Crystal  Symmetry  Theory  Theoretical band gap E_g [eV]
YCaB2O6  R-3  r2SCAN  0.00